Simulation summary

* 3C-CSi, Mo_C: r²SCAN with HSE06 band edges highest stable charge 2 e, lowest stable charge 0.00 e